Calculated properties

KAlBiH [P3m1]; r2SCAN meta-GGA; stiffness matrix element C13 10.97 GPa; stiffness matrix element C33 28.61 GPa; stiffness matrix element C44 14.30 GPa; Poisson's ratio (Voigt–Reuss–Hill average) 0.226; longitudinal sound velocity v$_l$ (polycrystalline) 3.317 km/s; aggregate shear-wave velocity V$_S$ 1.974 km/s